Relaxed structures from a DFT study of a Si vacancy near the interface of nitrided SiO2 on the polar faces of 4H-SiC

They can include metastable forms and reference structures, such as a clean host or a free molecule. Learned potentials proposed many of the starting structures, and made any amorphous part.

A periodic cell (C83H3N13O62Si121, charge -2), relaxed in r2SCAN:
282
Lattice="11.0972 0 0 -0.4268 11.089 0 -0.4669 -0.38 26.8402" pbc="T T T"
C 7.966 0.616 0.571
C 2.043 2.04 0.747
C 3.085 7.341 0.746
C 10.109 2.835 0.817
C 1.194 4.94 0.824
C 6.2 6.438 0.777
N 8.056 8.616 0.768
N 5.321 9.563 0.893
N 5.004 1.379 0.954
N 7.05 3.554 0.983
N 4.142 4.269 0.98
N 9.122 5.709 0.978
N 2.494 10.345 0.999
N -0.424 10.924 1.084
Si -0.246 6.133 1.151
Si 7.083 9.875 1.219
Si 9.745 1 1.345
Si 7.935 7.063 1.345
Si 4.917 7.861 1.283
Si 6.677 1.855 1.366
Si 3.749 2.582 1.381
Si 0.752 3.258 1.43
Si 8.722 4.064 1.429
Si 5.786 4.737 1.435
Si 2.875 5.521 1.417
Si 4.14 10.765 1.4
Si 1.625 0.335 1.502
Si 1.72 8.822 1.512
C -0.062 9.659 1.827
C -0.105 6.353 3.109
C 9.697 1.131 3.244
C 4.993 7.779 3.212
C 10.245 9.329 3.16
C 7.147 10.019 3.192
C 6.726 1.85 3.266
C 3.736 2.612 3.286
C 0.744 3.347 3.296
C 8.829 4.071 3.299
C 5.857 4.828 3.309
C 2.872 5.574 3.29
C 7.992 7.05 3.253
C 2.034 8.553 3.342
C 4.169 10.757 3.302
C 1.643 0.473 3.378
Si 10.551 4.609 3.833
Si 9.723 7.591 3.758
Si 6.722 8.295 3.827
Si 8.873 10.474 3.798
Si 6.313 0.129 3.886
Si 3.335 0.906 3.949
Si 0.314 1.629 3.916
Si 8.421 2.344 3.893
Si 5.448 3.096 3.904
Si 2.458 3.843 3.906
Si 7.571 5.34 3.895
Si 4.582 6.073 3.889
Si 1.589 6.827 3.851
Si 3.74 9.026 3.892
Si 0.776 9.819 3.909
C 9.72 7.565 5.717
C 8.864 10.477 5.742
C 6.304 0.145 5.803
C 3.327 0.895 5.841
C 0.31 1.629 5.811
C 8.43 2.357 5.795
C 5.453 3.103 5.803
C 2.461 3.845 5.802
C 10.564 4.606 5.753
C 7.572 5.334 5.792
C 4.589 6.072 5.793
C 1.592 6.804 5.775
C 6.712 8.285 5.763
C 3.742 9.019 5.808
C 0.763 9.769 5.827
Si 1.605 0.393 6.415
Si 9.704 1.109 6.385
Si 6.727 1.866 6.414
Si 3.748 2.619 6.419
Si 0.742 3.362 6.387
Si 8.852 4.1 6.373
Si 5.869 4.838 6.405
Si 2.881 5.58 6.394
Si -0.118 6.333 6.366
Si 8.011 7.067 6.368
Si 5.018 7.792 6.41
Si 2.027 8.529 6.412
Si 10.149 9.27 6.384
Si 7.157 9.998 6.387
Si 4.172 10.74 6.427
C 1.602 0.385 8.304
C 9.702 1.109 8.28
C 6.722 1.873 8.317
C 3.749 2.623 8.307
C 0.746 3.358 8.288
C 8.848 4.101 8.268
C 5.865 4.835 8.311
C 2.89 5.578 8.292
C -0.121 6.325 8.27
C 8.006 7.057 8.293
C 5.013 7.785 8.317
C 2.026 8.518 8.331
C 10.135 9.267 8.304
C 7.146 10 8.304
C 4.16 10.738 8.334
Si -0.102 -0.098 8.927
Si 8.001 0.634 8.928
Si 5.012 1.379 8.941
Si 2.047 2.099 8.887
Si 10.107 2.848 8.854
Si 7.149 3.605 8.922
Si 4.159 4.346 8.941
Si 1.174 5.113 8.876
Si 9.285 5.818 8.911
Si 6.296 6.559 8.929
Si 0.308 8.033 8.938
Si 8.432 8.78 8.927
Si 5.441 9.503 8.944
Si 3.306 7.29 8.951
Si 2.446 10.245 8.953
C 10.098 2.845 10.716
C -0.098 -0.09 10.846
C 8 0.64 10.838
C 5.004 1.377 10.846
C 2.056 2.083 10.758
C 7.152 3.607 10.831
C 1.176 5.119 10.752
C 9.285 5.81 10.831
C 6.292 6.554 10.841
C 8.428 8.786 10.836
C 4.16 4.342 10.863
C 3.294 7.28 10.872
C 0.293 8.027 10.864
C 5.429 9.492 10.856
C 2.436 10.237 10.877
Si 0.742 3.347 11.151
Si 9.72 1.152 11.433
Si 6.713 1.882 11.44
Si 8.878 4.074 11.431
Si 8.005 7.056 11.433
Si 1.601 0.404 11.498
Si 3.716 2.612 11.462
Si 5.879 4.832 11.474
Si 2.856 5.553 11.488
Si -0.109 6.287 11.482
Si 5.001 7.759 11.493
Si 1.997 8.503 11.49
Si 10.13 9.288 11.474
Si 7.134 10.006 11.454
Si 4.152 10.733 11.464
C 0.743 3.338 12.88
C 9.735 1.179 13.342
C 6.695 1.891 13.317
C 8.009 7.064 13.307
C 7.122 10.015 13.349
C 3.697 2.618 13.38
C 8.911 4.058 13.362
C 5.914 4.838 13.401
C 2.833 5.511 13.439
C 4.979 7.728 13.428
C 1.976 8.491 13.387
C 10.122 9.318 13.396
C 4.146 10.717 13.364
C 1.6 0.424 13.503
C -0.12 6.26 13.452
Si 6.265 0.165 13.948
Si 0.367 1.847 13.903
Si 8.416 2.366 13.93
Si 2.222 3.744 13.895
Si -0.366 4.391 13.904
Si 7.672 5.337 13.927
Si 3.693 8.988 13.942
Si 8.815 10.562 13.95
Si 3.342 0.893 14.011
Si 5.432 3.132 13.992
Si 9.685 7.588 13.961
Si 6.71 8.27 13.976
Si 4.56 5.968 14.061
Si 1.573 6.736 14.095
Si 0.726 9.751 14.077
C 0.742 3.308 15.203
O 7.958 5.456 15.547
H 6.728 8.262 15.459
O 3.642 0.97 15.642
O 8.395 2.199 15.576
O 3.493 8.942 15.571
O 8.563 10.748 15.591
N 6.308 0.411 15.697
O 4.553 5.678 15.708
N 9.511 7.778 15.679
N 5.381 3.102 15.76
N 0.741 9.434 15.833
N 1.631 6.797 15.886
Si 7.928 0.761 16.2
Si 5.063 1.463 16.299
H 0.727 3.283 16.292
Si 2.136 8.44 16.308
Si 8.989 6.326 16.442
Si 5.01 4.488 16.738
O 10.358 5.451 16.729
Si -0.62 8.781 16.706
Si 0.609 6.264 17.209
O 6.127 5.157 17.717
O 0.027 7.697 17.744
O 7.909 0.871 17.781
O 3.917 3.921 17.843
O 8.218 6.772 17.763
O 2.585 8.426 17.84
O 9.745 9.692 17.828
O 4.908 1.51 17.917
Si 6.868 6.341 18.527
O 1.136 5.662 18.648
O 5.937 7.663 18.67
O 0.283 0.639 18.818
Si 3.996 2.576 18.765
O 2.511 1.975 18.972
Si 10.001 10.468 19.218
Si 7.608 0.38 19.284
O 6.023 10.324 19.316
Si 2.459 8.844 19.383
O 2.076 10.415 19.4
Si 1.713 0.73 19.584
Si 5.532 8.818 19.737
O 8.997 -0.235 19.789
O 7.41 5.8 19.941
O 3.944 8.759 20.004
O 7.385 1.725 20.144
O 10.093 6.215 20.113
Si 0.639 6.379 20.07
O 1.42 7.828 20.114
O 4.618 2.782 20.229
O -0.39 9.799 20.55
Si 8.771 5.503 20.772
O 8.895 3.871 20.869
O 6.245 8.406 21.115
O 1.383 0.858 21.176
Si 7.888 2.688 21.365
O 1.08 5.678 21.461
Si 5.102 2.59 21.765
Si 0.178 10.66 21.837
O 6.518 3.375 21.914
O 7.561 10.399 22.131
O 5.445 1.055 22.167
O 8.541 6.099 22.241
O 8.611 1.801 22.509
Si 6.589 9.166 22.49
O 3.932 3.08 22.742
O 10.48 0.024 22.758
O 1.226 9.882 22.787
Si 8.922 0.285 23.017
Si 1.227 5.765 23.077
O 5.26 9.754 23.183
O 7.327 8.134 23.438
Si 5.255 0.18 23.527
O 1.771 4.323 23.527
Si 7.69 6.574 23.523
O 2.307 6.892 23.473
O 6.336 5.697 23.666
O 3.683 0.202 23.8
O -0.114 6.115 23.897
Si 3.123 3.617 24.037
Si 2.013 10.335 24.15
O 8.57 -0.099 24.556
O 4.128 4.656 24.747
O 4.528 7.28 24.729
O 6.104 0.742 24.793
Si 5.238 5.827 24.847
O 8.593 6.479 24.826
Si 2.935 7.501 24.836
O 2.571 9.05 24.907
O 1.497 0.086 25.128
O 2.601 2.482 25.053
O -0.082 2.038 25.235
Si 10.02 5.874 25.192
O 9.844 4.277 25.345
O 8.223 2.219 25.357
Si 7.563 0.725 25.563
Si 1.407 1.589 25.733
Si 9.682 2.755 25.843
O 6.046 5.779 26.221
O 2.396 6.736 26.151
O -0.55 6.598 26.549
H 0.847 4.502 26.577

A periodic cell (C83H3N13O62Si121, charge -2), relaxed in r2SCAN:
282
Lattice="11.0972 0 0 -0.4268 11.089 0 -0.4669 -0.38 26.8402" pbc="T T T"
C 7.976 0.699 0.542
C 0.463 7.679 0.562
C 2.084 2.105 0.734
C 3.274 7.289 0.704
N -0.022 0.196 0.782
C 10.099 2.989 0.817
C 6.28 6.452 0.792
N 8.047 8.658 0.757
N 5.001 1.385 0.939
C 1.206 5.031 0.884
N 5.328 9.584 0.873
N 2.432 10.283 0.942
N 7.082 3.6 0.984
N 4.181 4.285 0.986
N 9.215 5.834 1.003
Si 7.105 9.938 1.204
Si 9.783 1.112 1.277
Si 6.69 1.883 1.35
Si 5.036 7.87 1.285
Si 2 8.616 1.334
Si 1.522 0.376 1.352
Si 3.764 2.597 1.377
Si 0.754 3.303 1.433
Si 8.758 4.149 1.436
Si 5.823 4.759 1.449
Si 2.935 5.509 1.434
Si 7.987 7.129 1.387
Si 4.114 10.766 1.371
Si -0.217 6.186 1.494
C 9.677 1.128 3.216
C 4.991 7.772 3.208
C 1.988 8.497 3.222
C 7.12 10.024 3.183
C 1.584 0.379 3.27
C 6.706 1.851 3.253
C 3.715 2.591 3.281
C 0.739 3.322 3.305
C 8.82 4.084 3.312
C 5.849 4.819 3.32
C 2.876 5.561 3.303
C -0.127 6.279 3.326
C 7.974 7.046 3.293
C 4.133 10.74 3.268
C 10.131 9.225 3.377
Si 6.712 8.302 3.845
Si 8.851 10.459 3.789
Si 6.284 0.127 3.868
Si 3.276 0.866 3.897
Si 0.288 1.581 3.876
Si 8.411 2.335 3.88
Si 5.427 3.081 3.904
Si 2.447 3.821 3.912
Si 10.538 4.55 3.922
Si 7.554 5.334 3.922
Si 4.582 6.063 3.901
Si 1.583 6.79 3.895
Si 9.681 7.559 3.892
Si 3.707 9.008 3.856
Si 0.693 9.737 3.857
C 6.271 0.135 5.789
C 3.29 0.875 5.804
C 0.296 1.6 5.789
C 8.407 2.348 5.791
C 5.429 3.089 5.803
C 2.443 3.831 5.807
C 10.546 4.56 5.811
C 7.55 5.317 5.816
C 4.575 6.06 5.801
C 1.582 6.79 5.8
C 9.68 7.51 5.814
C 6.694 8.278 5.779
C 3.71 9 5.778
C 0.746 9.737 5.794
C 8.823 10.483 5.76
Si 1.581 0.364 6.395
Si 9.682 1.098 6.383
Si 6.706 1.853 6.409
Si 3.725 2.596 6.408
Si 0.73 3.324 6.402
Si 8.827 4.077 6.399
Si 5.849 4.82 6.416
Si 2.87 5.563 6.407
Si -0.137 6.299 6.406
Si 7.978 7.044 6.412
Si 4.997 7.784 6.407
Si 2.006 8.516 6.415
Si 10.115 9.253 6.369
Si 7.132 9.998 6.393
Si 4.14 10.728 6.403
C 1.583 0.365 8.292
C 9.688 1.103 8.282
C 6.704 1.859 8.315
C 3.73 2.602 8.301
C 0.735 3.334 8.3
C 8.826 4.086 8.287
C 5.845 4.819 8.319
C 2.875 5.56 8.301
C -0.131 6.303 8.298
C 7.976 7.041 8.323
C 4.99 7.775 8.317
C 2.006 8.506 8.331
C 10.117 9.257 8.303
C 7.123 9.991 8.309
C 4.138 10.723 8.318
Si -0.12 -0.111 8.924
Si 7.986 0.624 8.928
Si 4.996 1.363 8.934
Si 2.031 2.076 8.888
Si 10.092 2.834 8.865
Si 7.129 3.59 8.931
Si 4.142 4.325 8.944
Si 1.162 5.092 8.889
Si 9.266 5.804 8.927
Si 6.27 6.546 8.941
Si 0.288 8.022 8.941
Si 8.413 8.771 8.93
Si 5.42 9.492 8.941
Si 2.427 10.232 8.948
Si 3.287 7.277 8.953
C 10.086 2.835 10.725
C -0.111 -0.099 10.846
C 7.987 0.632 10.839
C 4.991 1.364 10.842
C 2.044 2.068 10.759
C 7.137 3.596 10.838
C 1.165 5.104 10.762
C 9.271 5.8 10.842
C 6.273 6.544 10.849
C 8.414 8.778 10.84
C 4.146 4.327 10.866
C 3.279 7.269 10.873
C 0.279 8.017 10.867
C 5.412 9.483 10.855
C 2.422 10.227 10.874
Si 0.731 3.333 11.156
Si 9.708 1.142 11.435
Si 6.699 1.871 11.441
Si 8.864 4.064 11.437
Si 7.989 7.048 11.437
Si 1.588 0.393 11.498
Si 3.704 2.599 11.463
Si 5.864 4.822 11.479
Si 2.845 5.54 11.491
Si -0.122 6.277 11.486
Si 4.985 7.751 11.494
Si 1.983 8.494 11.488
Si 10.117 9.28 11.474
Si 7.119 9.998 11.454
Si 4.139 10.725 11.463
C 0.734 3.328 12.885
C 9.725 1.171 13.344
C 6.684 1.884 13.319
C 7.998 7.058 13.311
C 3.689 2.611 13.383
C 8.901 4.051 13.367
C 5.904 4.832 13.404
C 2.826 5.503 13.442
C 4.968 7.723 13.427
C 1.968 8.486 13.383
C 10.112 9.313 13.395
C 7.11 10.009 13.351
C 4.136 10.713 13.363
C 1.591 0.417 13.505
C -0.128 6.253 13.454
Si 6.255 0.159 13.949
Si 0.357 1.838 13.907
Si 8.407 2.359 13.929
Si 2.213 3.736 13.899
Si -0.375 4.383 13.907
Si 7.662 5.331 13.931
Si 3.684 8.984 13.936
Si 8.805 10.554 13.95
Si 3.333 0.888 14.014
Si 5.423 3.128 13.994
Si 9.677 7.584 13.961
Si 6.699 8.264 13.977
Si 4.553 5.965 14.062
Si 1.567 6.733 14.088
Si 0.717 9.746 14.074
C 0.733 3.301 15.207
H 6.714 8.257 15.46
O 3.639 0.971 15.645
O 8.389 2.194 15.574
O 7.951 5.455 15.552
O 3.49 8.946 15.565
O 8.555 10.739 15.592
N 6.301 0.409 15.7
O 4.56 5.687 15.711
N 9.508 7.779 15.68
N 5.38 3.106 15.763
N 0.737 9.434 15.831
N 1.633 6.801 15.875
Si 7.923 0.756 16.197
Si 5.059 1.466 16.299
H 0.718 3.276 16.297
Si 2.134 8.444 16.299
Si 8.988 6.325 16.439
Si 5.019 4.498 16.74
O 10.358 5.449 16.721
Si -0.621 8.781 16.706
Si 0.612 6.265 17.188
O 6.129 5.172 17.732
O 0.029 7.691 17.738
O 7.918 0.876 17.777
O 3.92 3.936 17.839
O 8.227 6.776 17.764
O 2.591 8.434 17.829
O 9.761 9.695 17.836
O 4.907 1.518 17.918
Si 6.879 6.355 18.536
O 1.165 5.666 18.615
O 5.956 7.681 18.689
O 0.287 0.657 18.821
Si 4.001 2.593 18.76
O 2.515 1.999 18.97
Si 10.015 10.479 19.223
Si 7.624 0.396 19.282
O 6.032 10.348 19.32
Si 2.471 8.867 19.366
O 2.084 10.436 19.38
Si 1.722 0.75 19.577
Si 5.542 8.845 19.744
O 9.008 -0.23 19.788
O 7.441 5.833 19.951
Si 0.688 6.386 20.034
O 3.951 8.784 19.995
O 7.413 1.751 20.129
O 10.147 6.225 20.127
O 1.433 7.849 20.097
O 4.634 2.809 20.218
O -0.371 9.82 20.558
Si 8.809 5.532 20.77
O 8.926 3.902 20.859
O 6.237 8.452 21.137
O 1.407 0.878 21.171
Si 7.918 2.717 21.345
O 1.211 5.66 21.385
Si 5.132 2.612 21.745
Si 0.204 10.684 21.841
O 6.546 3.399 21.895
O 5.462 1.072 22.139
O 7.594 10.437 22.131
O 8.589 6.139 22.238
O 8.653 1.84 22.485
Si 6.611 9.219 22.5
O 3.979 3.103 22.738
O 10.51 0.052 22.764
O 1.261 9.913 22.791
Si 8.953 0.331 23.013
Si 1.33 5.781 22.994
O 5.308 9.812 23.231
O 2.369 6.927 23.436
O 7.351 8.175 23.433
Si 5.292 0.245 23.533
O 1.85 4.365 23.525
Si 7.75 6.631 23.518
O 6.445 5.7 23.7
O -0.067 6.124 23.724
O 3.722 0.233 23.819
Si 3.192 3.642 24.042
Si 2.044 10.374 24.156
O 8.587 -0.014 24.551
O 4.214 4.675 24.742
O 4.616 7.306 24.656
O 6.145 0.877 24.76
Si 5.316 5.85 24.85
O 8.699 6.613 24.808
Si 3.026 7.531 24.788
O 2.6 9.066 24.898
O 1.519 0.15 25.104
O 2.652 2.521 25.055
Si 10.135 6.002 25.062
O -0.032 2.188 25.225
O 8.29 2.337 25.326
O 9.96 4.452 25.418
Si 7.601 0.843 25.55
Si 1.428 1.651 25.727
Si 9.732 2.887 25.857
O 2.557 6.709 26.111
O -0.198 7.146 26.105
O 6.11 5.827 26.231
H 0.775 4.657 26.632

A periodic cell (C83H3N13O62Si121, charge -1, net moment 1 μB), relaxed in r2SCAN:
282
Lattice="11.0972 0 0 -0.4268 11.089 0 -0.4669 -0.38 26.8402" pbc="T T T"
C 7.974 0.615 0.562
C 2.042 2.052 0.727
C 3.051 7.351 0.732
C 10.108 2.828 0.811
C 1.185 4.93 0.819
C 6.185 6.437 0.771
N 8.056 8.611 0.766
N 5.003 1.379 0.949
N 5.318 9.565 0.887
N 7.04 3.55 0.979
N 4.132 4.274 0.974
N 9.103 5.695 0.978
N 2.49 10.345 0.995
N -0.405 10.884 1.097
Si 10.826 6.091 1.16
Si 7.085 9.874 1.212
Si 9.732 1.007 1.347
Si 7.924 7.059 1.345
Si 4.918 7.866 1.284
Si 6.678 1.853 1.364
Si 3.751 2.587 1.377
Si 0.744 3.255 1.429
Si 8.708 4.052 1.429
Si 5.779 4.736 1.434
Si 2.86 5.512 1.417
Si 4.154 10.772 1.401
Si 1.651 0.379 1.454
Si 1.808 8.807 1.506
C -0.196 9.6 1.753
C -0.105 6.346 3.096
C 10.245 9.321 3.135
C 9.698 1.122 3.238
C 7.99 7.046 3.249
C 4.992 7.774 3.207
C 7.146 10.012 3.185
C 1.637 0.432 3.337
C 6.725 1.843 3.261
C 3.73 2.603 3.278
C 0.746 3.334 3.291
C 8.827 4.063 3.295
C 5.854 4.822 3.304
C 2.87 5.57 3.284
C 2.037 8.549 3.334
C 4.169 10.749 3.296
Si 10.549 4.595 3.835
Si 9.72 7.575 3.76
Si 6.721 8.29 3.831
Si 8.862 10.473 3.802
Si 6.313 0.126 3.889
Si 3.332 0.894 3.942
Si 0.314 1.615 3.911
Si 8.419 2.338 3.896
Si 5.446 3.089 3.904
Si 2.457 3.837 3.907
Si 7.569 5.333 3.897
Si 4.583 6.066 3.891
Si 1.587 6.815 3.853
Si 3.751 9.02 3.901
Si 0.781 9.795 3.955
C 10.564 4.602 5.746
C 9.719 7.56 5.71
C 8.862 10.472 5.737
C 6.301 0.14 5.799
C 3.321 0.888 5.83
C 0.312 1.621 5.8
C 8.43 2.351 5.791
C 5.451 3.097 5.798
C 2.461 3.841 5.796
C 7.57 5.328 5.788
C 4.588 6.067 5.789
C 1.59 6.8 5.768
C 6.71 8.28 5.76
C 3.74 9.014 5.806
C 0.755 9.762 5.831
Si 1.604 0.394 6.423
Si 9.704 1.105 6.387
Si 6.726 1.862 6.417
Si 3.747 2.615 6.42
Si 0.743 3.358 6.388
Si 8.851 4.095 6.376
Si 5.867 4.832 6.409
Si 2.881 5.574 6.396
Si -0.119 6.327 6.369
Si 8.007 7.06 6.372
Si 5.018 7.786 6.415
Si 2.03 8.519 6.421
Si 10.137 9.262 6.394
Si 7.153 9.993 6.391
Si 4.17 10.737 6.431
C 1.6 0.379 8.301
C 9.702 1.105 8.275
C 6.721 1.868 8.313
C 3.747 2.617 8.302
C 0.745 3.352 8.281
C 8.847 4.097 8.264
C 5.864 4.83 8.307
C 2.889 5.573 8.288
C -0.122 6.321 8.265
C 8.005 7.052 8.289
C 5.012 7.78 8.315
C 2.024 8.514 8.327
C 10.133 9.262 8.302
C 7.145 9.996 8.3
C 4.158 10.734 8.33
Si -0.104 -0.103 8.931
Si 8 0.631 8.931
Si 5.012 1.376 8.944
Si 2.046 2.095 8.89
Si 10.106 2.844 8.856
Si 7.148 3.601 8.925
Si 4.158 4.341 8.943
Si 1.173 5.108 8.877
Si 9.284 5.813 8.914
Si 6.295 6.554 8.932
Si 0.306 8.027 8.942
Si 8.429 8.774 8.931
Si 5.439 9.499 8.946
Si 3.305 7.285 8.954
Si 2.446 10.241 8.958
C 10.098 2.841 10.713
C 1.176 5.115 10.748
C -0.099 -0.094 10.844
C 8 0.637 10.835
C 5.004 1.373 10.844
C 2.055 2.079 10.755
C 7.152 3.603 10.829
C 9.285 5.807 10.829
C 6.292 6.551 10.838
C 8.428 8.782 10.834
C 4.159 4.338 10.86
C 3.293 7.276 10.869
C 0.292 8.022 10.861
C 5.428 9.489 10.853
C 2.435 10.233 10.875
Si 0.742 3.344 11.153
Si 9.72 1.149 11.435
Si 6.713 1.879 11.442
Si 8.878 4.07 11.433
Si 8.004 7.052 11.436
Si 1.6 0.401 11.502
Si 3.716 2.609 11.464
Si 5.879 4.829 11.476
Si 2.855 5.548 11.491
Si -0.11 6.282 11.486
Si 5.001 7.756 11.494
Si 1.996 8.499 11.493
Si 10.13 9.284 11.477
Si 7.133 10.002 11.456
Si 4.152 10.73 11.467
C 0.743 3.335 12.88
C 9.736 1.176 13.34
C 6.695 1.888 13.316
C 8.009 7.06 13.306
C 7.122 10.012 13.348
C 3.698 2.615 13.379
C 8.911 4.055 13.36
C 5.914 4.835 13.399
C 2.833 5.508 13.438
C 4.979 7.726 13.424
C 1.976 8.487 13.385
C 10.122 9.315 13.395
C 4.146 10.714 13.363
C 1.6 0.421 13.501
C -0.119 6.257 13.451
Si 0.367 1.844 13.903
Si 8.416 2.363 13.93
Si 2.222 3.741 13.896
Si -0.366 4.388 13.905
Si 7.672 5.334 13.929
Si 3.693 8.985 13.942
Si 6.265 0.163 13.95
Si 3.342 0.891 14.012
Si 5.432 3.13 13.994
Si 9.685 7.585 13.965
Si 6.71 8.267 13.977
Si 8.814 10.559 13.951
Si 4.562 5.965 14.062
Si 1.574 6.733 14.098
Si 0.726 9.747 14.079
C 0.742 3.305 15.203
O 7.961 5.453 15.548
H 6.725 8.259 15.459
O 3.644 0.969 15.641
O 8.396 2.197 15.574
O 3.493 8.939 15.569
O 8.563 10.746 15.59
N 6.309 0.411 15.697
O 4.558 5.679 15.707
N 9.511 7.775 15.681
N 5.383 3.103 15.76
N 0.742 9.431 15.832
N 1.633 6.794 15.888
Si 7.929 0.76 16.201
Si 5.064 1.464 16.3
H 0.726 3.279 16.292
Si 2.138 8.438 16.31
Si 8.991 6.321 16.446
Si 5.014 4.491 16.74
O 10.361 5.449 16.731
Si -0.62 8.78 16.707
Si 0.611 6.263 17.214
O 6.128 5.16 17.724
O 0.029 7.697 17.745
O 7.913 0.875 17.782
O 3.917 3.924 17.84
O 8.221 6.767 17.768
O 2.589 8.423 17.841
O 9.746 9.693 17.826
O 4.908 1.512 17.918
Si 6.868 6.346 18.533
O 1.135 5.667 18.658
O 5.94 7.67 18.671
O 0.281 0.644 18.821
Si 3.995 2.58 18.762
O 2.51 1.981 18.97
Si 10.001 10.47 19.217
Si 7.61 0.385 19.285
O 6.022 10.333 19.319
Si 2.463 8.849 19.381
O 2.075 10.419 19.392
Si 1.715 0.735 19.578
Si 5.533 8.826 19.736
O 8.996 -0.237 19.792
O 7.406 5.82 19.957
O 3.945 8.767 20.008
O 7.391 1.729 20.148
O 10.09 6.232 20.113
Si 0.635 6.394 20.071
O 1.423 7.836 20.119
O 4.619 2.788 20.227
O -0.389 9.8 20.55
Si 8.773 5.516 20.775
O 8.896 3.885 20.867
O 6.246 8.418 21.118
O 1.391 0.859 21.174
Si 7.893 2.699 21.361
O 1.06 5.701 21.478
Si 5.106 2.598 21.758
Si 0.182 10.663 21.829
O 6.521 3.379 21.918
O 7.555 10.422 22.138
O 5.439 1.061 22.169
O 8.564 6.1 22.257
O 8.623 1.819 22.511
Si 6.594 9.18 22.488
O 3.938 3.094 22.74
O 10.488 0.029 22.757
O 1.229 9.886 22.789
Si 8.932 0.302 23.008
Si 1.234 5.787 23.084
O 5.265 9.758 23.194
O 7.346 8.155 23.436
Si 5.257 0.186 23.525
O 1.772 4.342 23.535
Si 7.711 6.597 23.527
O 2.335 6.9 23.47
O 6.353 5.724 23.677
O 3.688 0.204 23.82
Si 3.131 3.638 24.026
O -0.076 6.157 23.953
Si 2.012 10.342 24.146
O 8.591 -0.072 24.558
O 4.133 4.677 24.745
O 6.108 0.753 24.793
Si 5.248 5.842 24.847
O 8.609 6.515 24.842
O 4.534 7.298 24.772
Si 2.939 7.515 24.835
O 2.551 9.058 24.926
O 1.494 0.1 25.126
O 2.61 2.504 25.052
O -0.082 2.067 25.225
Si 10.032 5.913 25.221
O 8.218 2.246 25.361
O 9.853 4.313 25.381
Si 7.569 0.743 25.547
Si 1.409 1.611 25.701
Si 9.68 2.778 25.835
O 6.053 5.776 26.227
O 2.378 6.745 26.151
H 0.836 4.492 26.572
O -0.556 6.627 26.61
